Simulation summary

Calculations on N_O near the Al2O3/Al0.25Ga0.75N(0001) interface (Ga-face (0001) Al0.25Ga0.75N against a-Al2O3, interface 1, 0.7 Å into the amorphous side, local environment 2 Al + 1 Ga) with HSE06 hybrid DFT (remark: one site in one model; this method missed its lab check) yield a trap energy ET − EV for the +1/0 transition, with respect to the Al0.25Ga0.75N valence band of 1.34 eV, a (+1/0) charge transition level below the CBM of Al0.25Ga0.75N of 2.38 eV, a trap energy ET − EV for the +1/0 transition, with respect to the a-Al2O3 valence band of 1.62 eV, a trap depth below the conduction band of amorphous Al2O3, +1/0 transition of 3.81 eV, a trap energy ET − EV for the 0/-1 transition, with respect to the Al0.25Ga0.75N valence band of 2.44 eV and a (0/-1) charge transition level below the CBM of Al0.25Ga0.75N of 1.27 eV.

With r²SCAN-D4//rev-vdW-DF2, we obtain for solid Pd(C8H5F3NO)2 (C8H5F3NO has SMILES [O-]C(=Cc1ccccn1)C(F)(F)F) (molecular solid, P-1, 2 f.u. per primitive cell) (remark: the same calculation in rev-vdW-DF2 missed its lab check on differences between like compounds) a latent heat of sublimation at 298 K of 143.3 kJ/mol.

With transition-state theory on r²SCAN+rVV10, we obtain for a single adatom of Cr at a step of type A (square microfacet) on Al(111) (remark: this method missed its lab check on barriers; the prefactor is assumed, and may be tenfold off) an exchange rate per path for step descent at 25 °C of 7.7e+10 s⁻¹.

With rev-vdW-DF2, we obtain for the band of the rock of CH3 bonded to Si (mixed with the antisymmetric Si-C stretch of CH3 bonded to Si; the lower in wavenumber of 2 such; 4 modes per cell) at the reacting site after the step SiMe3(NMe2) → SiMe3* + NMe2* on Cu(110) with no preadsorbed species (computational cell 1.1 nm² in area) (remark: not checked against measurements; the product may have lower forms) an IR band intensity per simulation cell (electric field along the surface normal) of 0.4 km/mol.

Calculations on an ordered monolayer of the phosphonic acid C12H27O3P (R-PO(OH)2 → RPO3H* + H*, R = dodecyl, H* on a surface anion) on unmodified ZrO2(001) in the monoclinic phase (molecules packed at 2.48 per nm², 2 to a cell) with optB88-vdW on rev-vdW-DF2 geometries (remark: this kind of calculation missed its lab check; such changes were mostly too negative; the surface may rebuild to a lower form; protons moved, so the layer isn't quite the equation's product; includes a rearrangement of the surface) yield a coating-induced vacuum level shift without band bending of -1.73 eV.

With r²SCAN on PBEsol geometries, we obtain for a-Ni36Al24O40 (quenched melt, initial moments set parallel) (remark: its elements have begun to separate, so it may depend on the cell's size; one sample has a void; this functional tends to overestimate metals' moments; a learned potential made the glass) an average size of the atomic magnetic moments of 0.28 μ_B and a largest atomic moment (magnitude) of 1.15 μ_B.

With r2SCAN meta-GGA, we obtain for anatase TiO2 (I41/amd) with W on 6.25% of the Ti sites (1.8×10²¹ cm⁻³) (periodic array of neutral dopants, at the undoped r2SCAN lattice, no spin-orbit coupling) (remark: not checked against measurements) a penetration of the Fermi level into the conduction band of the impurity-free host with as many electrons in a uniform positive background of 0.620 eV.

Calculations on the reaction O-BMe2* + O3 → O-BMe(OOOMe)* (oxidant's insertion; following O-H* + BMe3 → O-BMe2* + CH4; the grafted B is bonded to one O of the surface) on hydroxylated α-cristobalite SiO2(101) with 4.9 single silanols per nm² (slab model with a 1.63 nm² lateral cell) with transition-state theory on r²SCAN+rVV10 (remark: not checked against measurements; a barrierless path may exist; a lower path may exist; one determinant describes ozone poorly; other bonds change too) yield a log10 of the rate constant in s⁻¹ from the adsorbed state at 300 °C of 9.5 and a log10 of the rate constant in s⁻¹ from the adsorbed state at 400 °C of 9.7.